At the RPBE level, Cu diffusion along the (21-31) twin boundary in hcp Ru (remark: the same calculation in r2SCAN missed its lab check) shows a Q along [-12-1-3] (formation + migration) of 2.31 eV, an activation energy including any defect formation (in the plane, perpendicular to [-12-1-3]) of 2.83 eV, an activation energy difference relative to bulk diffusion, along the easiest direction of -2.12 eV and an activation energy in the easiest direction minus the bulk value, plus the segregation energy of -2.76 eV.